Mg at the Σ5 (001) twist grain boundary in fcc Ir, one solute atom per 0.74 nm² by r2SCAN meta-GGA (remark: not checked against measurements) => ΔE_seg,FS from substitutional bulk Ir, minimum-energy site on either fracture surface, negative if bound -1.14 eV